First-principles data

r2SCAN gives N at the (20-21)[1-210] symmetric tilt grain boundary in hcp Ru (most stable interstitial site, one solute atom per 0.72 nm²) (remark: this method missed its lab check) a segregation energy with respect to the interstitial solute in bulk Ru (negative if bound) of -1.26 eV.